Simulation summary

formula, space group, system, experiment, functional, remark, result
GaBP₂, #160, +1.5% uniaxial strain along [11-20], -, GGA-PBEsol, -, bulk elastic modulus 108 GPa
β-Sn, #141, at 3 GPa, -, r²SCAN, -, ρλ figure of merit for basal-plane transport 8.136 10⁻¹⁶ Ω m²; ρ_0 × λ (∥ c) 9.135 10⁻¹⁶ Ω m²
Sn₂Ir₃S₂, #166, -, -, SevenNet-l3i5 (machine-learned potential), -, elastic constant C44 31.53 GPa; Poisson's ratio (Hill) 0.354; polycrystalline longitudinal sound velocity 3.714 km/s; v_t (polycrystal) 1.766 km/s; Debye temperature Θ_D from the average sound velocity 223.5 K
Al₂CuRh, #156, -, -, GGA-PBEsol, -, bulk resistivity at room temperature 11.2 μΩ·cm
RbLiS, P4/nmm, -, -, DFT-LDA, -, calculated minimum direct band gap 3.024 eV
antifluorite Na₂Se, -, at 2 GPa, -, GGA-PBEsol, doubtful, harmonic average of the effective mass of holes over crystal directions 0.727 mₑ
ordered K₀.₅Li₀.₅Br, #123, -, -, GGA-PBE, -, CBM effective mass 0.40 mₑ
GaBNP, #156, +1.2% biaxial strain in the (0001) plane, -, HSE06@PBE, -, calculated E_gap 1.29 eV
B1 TaC, -, +1.6% biaxial strain in the (001) plane, -, GGA-PBEsol, -, calculated E_gap 0.00 eV
NiAs-type VP, #194, -, "formation enthalpy = -255.2 kJ/mol (298 K, relative to red phosphorus)", SevenNet-0 (machine-learned potential), -, enthalpy of formation -0.83 eV per atom
TiTaSi, #156, -, -, PW91, -, mean atomic volume 16.9 Å³ per atom
TaHf₂C₃, #164, -, -, PET-OMAD-S (machine-learned potential), without LO-TO splitting, top zone-centre optical mode 657 cm^-1
GaSbBP3, P3m1, on the lattice of GaAlBP3, -, GGA-PBE, -, DOS within ~0.2 eV of E_F 0.499 states/eV per atom
W₂TaMo, #123, -, -, GGA-PBE, -, lowest ω_opt(Γ) (< 0 if imaginary) 144.5 cm^-1
AlB2-type TaB₂, -, at 2 GPa, "TaB2 (AlB2 type, P6/mmm) at ambient pressure: resistivity = 33 μΩ cm; TaB2 (P6/mmm) at ambient pressure: resistivity = 14 μΩ cm (298 K, probably sintered sample)", GGA-PBEsol, -, basal-plane resistivity due to electron-phonon scattering at room temperature 9.187 μΩ·cm; phonon contribution to the c-axis resistivity at room temperature 9.076 μΩ·cm; total EPC strength λ 0.844; electron mean free path λ (300 K) 6.845 nm
PbSn₃O₈, #71, -, -, AM05, doubtful: it includes the strain energy of another functional's geometry, formation energy referenced to the P42/mnm phases of PbO₂ and SnO₂ 12.09 meV atom⁻¹